DFT results

Calculations on a Mn_Mg center in Sn₂Mg (R32) (substitution level 1/8) with rev-vdW-DF2 yield a spin polarisation near the Fermi level of -4.17 %, a net spin moment of the cell of 3.425 μB and a largest spin moment on one atom of 3.460 μB.
Calculations on a Ga_In center in In₂ZnBa₄ (I4/mmm) (substitution level 1/8) with DFT (r2SCAN) yield a lattice constant a of 8.445 Å, a lattice constant c of 8.217 Å, a mean distance from the doped site to its 8 nearest neighbours of 3.562 Å and a change in volume per atom of -1.159 %.
Calculations on an In_Ag center in AgRh₂Ba₄ (I-42d) (substitution level 1/4) with r²SCAN+SOC (remark: doubtful) yield a substitution energy of 0.12 eV.
With TASK, we obtain for S substituting for P (next to 1 P and 3 Pd) in Pd3AuP8 (R-3) (6.25% S) a density of states within about 0.4 eV of the Fermi level of 0.365 states/eV per atom.
Calculations on the (10-11) surface of Zr3O2 (R-3c) (13.8 Å film) with DFT (LDA) (remark: doubtful: it includes the strain energy of another functional's geometry) yield a surface energy of 1.99 J/m².
Calculations on a ZnSc₃N(110) slab (Cmcm) (film thickness 9.4 Å) with DFT (PBEsol) yield a density of states within about 0.2 eV of the Fermi level of 0.881 states/eV per atom.
Calculations on a Lu_Sr center in CeSrI₄ (C2/c) (substitution level 1/4) with DFT (PBEsol) yield a density of states within about 0.4 eV of the Fermi level of 1.328 states/eV per atom, a spin polarisation near the Fermi level of 76.57 %, a net spin moment of the cell of 5.757 μB and a largest spin moment on one atom of 1.225 μB.
With DFT (r2SCAN), we obtain for a Sn₃Co₂RuSc₃(10-10) slab (P-62m) (film thickness 19.2 Å) a net moment of 0.04 μB per atom.
Calculations on Na₆H₂ClF₃ (Cm) with DFT (PBEsol) yield an energy of formation of -1.69 eV per atom.
With HSE06@PBE, we obtain for a neutral Ca interstitial in CaTeO4 (I41/a) (24-atom cell) a calculated widest gap near the Fermi level of 3.370 eV and a calculated gap between filled and empty levels of 3.370 eV.
With MS-B86bl, we obtain for U₄B₃C₅ (Pmm2) a calculated band gap of 0.00 eV.
Calculations on BaSrMn2O5 (P4/mmm) with N12 (remark: not the ground state) yield a density of states within about 0.4 eV of the Fermi level of 0.344 states/eV per atom, a spin polarisation near the Fermi level of 6.83 % and a largest spin moment on one atom of 3.334 μB.
With DFT (r2SCAN), we obtain for a Cu_Ag center in InAgIrMg (F-43m) (substitution level 1/8) a substitution energy of 0.06 eV.
With hybrid DFT (HSE06), we obtain for the (010) surface of Fe5As (Cmmm) (17.8 Å film) (remark: doubtful: it includes the strain energy of another functional's geometry) a surface energy of 2.52 J/m².
With GAM, we obtain for an Ir_V⁰ center (site 1 of 3) in IrV₇ (I4/mmm) (32 atoms per supercell) a density of states within about 0.4 eV of the Fermi level of 0.887 states/eV per atom.
Calculations on Tl₂YNaCl₆ (R-3) with hybrid DFT (HSE06) yield a lattice constant a of 7.601 Å, a lattice constant c of 18.17 Å, a density of 4.018 g/cm³, a mean distance to the nearest neighbour of 2.776 Å and a shortest distance between two atoms of 2.634 Å.
Calculations on beta-NaFeO2-type CdGeN₂ with hybrid DFT (HSE06) yield a density of 6.751 g/cm³, a mean distance to the nearest neighbour of 1.951 Å, a lattice constant a of 5.620 Å, a lattice constant b of 6.880 Å, a lattice constant c of 5.422 Å and a mean distance from Cd to its 4 nearest neighbours of 2.268 Å.
With hybrid DFT (HSE06), we obtain for Pt₈PdNi₇ (C2/m) (dopants far apart) (remark: doubtful: the run may have ended in a false, metastable or unconverged electronic or spin state) a density of states within about 0.4 eV of the Fermi level of 0.326 states/eV per atom, a spin polarisation near the Fermi level of -21.97 %, a net spin moment of the cell of 23.28 μB and a largest spin moment on one atom of 1.417 μB.
Calculations on a Nb₂TaSi₂(100) slab (P4/mbm) (film thickness 10.0 Å) with DFT (r2SCAN) yield a density of states within about 0.2 eV of the Fermi level of 0.535 states/eV per atom.
Calculations on an I_Cl center (site 5 of 6) in FrBrCl₃ (P1) (substitution level 1/18) with DFT (r2SCAN) yield a substitution energy of 0.38 eV.
With r²SCAN+D3(BJ)-ATM, we obtain for a V_Cu⁰ center (site 2 of 2) in In₃Cu₄ScO₈ (P2/m) (32 atoms per supercell) a calculated widest gap near the Fermi level of 1.172 eV and a calculated gap between filled and empty levels of 0.000 eV.
Calculations on a Nb_Ti center in PtTiSi (Pnma) (substitution level 1/8) with AM05 yield a calculated gap between filled and empty levels of 0.000 eV.
Calculations on an Au₃Ni(110) slab (P4/mmm) (film thickness 8.2 Å) with DFT (PBEsol) yield a surface energy of 1.45 J/m².
Calculations on NiPdAuZn (Pmmm) with HISS (remark: doubtful: the cell isn't fully relaxed) yield a volume of 14.5 Å³ per atom.